Computed values

MnS [P63/mmc] by r2SCAN+rVV10 => density 4.31 g/cm³, energy above competing phases -70 meV/atom, cohesive energy 4.38 eV/atom [expt.: MnS (Fm-3m): cohesive energy 773.7 kJ/mol, or 4.009 eV per atom (298 K); MnS (alabandite, Fm-3m): density 4.05 g/cm³ (given as specific gravity, natural mineral)]